Computed values

| Crystal | Case | Method | Remark | Result |
|---|---|---|---|---|
| layer of adsorbed N(CH₃)₂ on the Al/Cu-terminated (001) facet of η2-CuAl (lattice axes ordered b < c < a) | slab area 1.23 × 10⁻¹⁴ cm² per cell | RPBE//rev-vdW-DF2 | not checked against measurements; the surface itself rearranges | mean formation energy per adsorbate (2.4 per nm², against CH4(g), NH3(g) and H2(g)) 1.81 eV; mean formation energy per adsorbate (3.2 per nm², against CH4(g), NH3(g) and H2(g)) 1.90 eV; mean formation energy per adsorbate (4.1 per nm², against CH4(g), NH3(g) and H2(g)) 2.11 eV; mean formation energy per adsorbate (4.9 per nm², against CH4(g), NH3(g) and H2(g)) 2.30 eV |
| an adlayer of CHC on Al-terminated D023-ZrAl3(110) | 1.47 nm² cell | rev-vdW-DF2 | not checked against measurements | mean formation energy per adsorbate (0.7 per nm², against CH4(g) and H2(g)) 3.06 eV; mean formation energy per adsorbate (2.7 per nm², against CH4(g) and H2(g)) 2.94 eV; mean formation energy per adsorbate (4.1 per nm², against CH4(g) and H2(g)) 2.95 eV |
| an adlayer of atomic Al on Rh(100) | 1.16 nm² cell | RPBE//rev-vdW-DF2 | not checked against measurements | mean formation energy per adsorbate (0.9 per nm², against Al(s)) -1.43 eV; mean formation energy per adsorbate (3.4 per nm², against Al(s)) -1.43 eV; mean formation energy per adsorbate (5.2 per nm², against Al(s)) -1.41 eV; mean formation energy per adsorbate (6.9 per nm², against Al(s)) -1.41 eV; mean formation energy per adsorbate (8.6 per nm², against Al(s)) -1.39 eV; mean formation energy per adsorbate (10.3 per nm², against Al(s)) -1.35 eV |
| an adlayer of atomic Ni on Al-terminated Ni2Al3(10-11) | 1.21 nm² cell | optB88-vdW//rev-vdW-DF2 | not checked against measurements; lies above a mixture of thinner and denser layers in rev-vdW-DF2 | mean formation energy per adsorbate (14.9 per nm², against Ni(s)) -0.09 eV; mean formation energy per adsorbate (16.5 per nm², against Ni(s)) -0.06 eV |
| an adlayer of SiH on Ir(100) | 1.19 nm² cell | r2SCAN+rVV10//rev-vdW-DF2 | a forced packing, past saturation | mean formation energy per adsorbate (14.3 per nm², against SiH4(g) and H2(g)) -1.88 eV |
| atomic P overlayer on θ-CuAl₂(101), Al/Cu-terminated | slab area 1.41 × 10⁻¹⁴ cm² per cell | r2SCAN+rVV10//rev-vdW-DF2 | not checked against measurements; the surface itself rearranges | mean formation energy per adsorbate (6.4 per nm², against PH3(g) and H2(g)) -0.87 eV; mean formation energy per adsorbate (8.5 per nm², against PH3(g) and H2(g)) -0.72 eV |
| NH₂ adlayer on the Al/Ru-terminated RuAl(110) surface | slab area 1.01 × 10⁻¹⁴ cm² per cell | r2SCAN+rVV10//rev-vdW-DF2 | not checked against measurements; the slab's lower magnetic state isn't used | mean formation energy per adsorbate (13.8 per nm², against NH3(g) and H2(g)) -0.21 eV |
| an adlayer of HfCp on Hf/N-terminated HfN(100) | 1.54 nm² cell | RPBE//rev-vdW-DF2 | not checked against measurements | mean formation energy per adsorbate (0.6 per nm², against Hf(s), CH4(g) and H2(g)) 6.28 eV; mean formation energy per adsorbate (2.6 per nm², against Hf(s), CH4(g) and H2(g)) 5.55 eV; mean formation energy per adsorbate (3.9 per nm², against Hf(s), CH4(g) and H2(g)) 6.05 eV; mean formation energy per adsorbate (4.5 per nm², against Hf(s), CH4(g) and H2(g)) 6.42 eV; mean formation energy per adsorbate (5.2 per nm², against Hf(s), CH4(g) and H2(g)) 6.80 eV |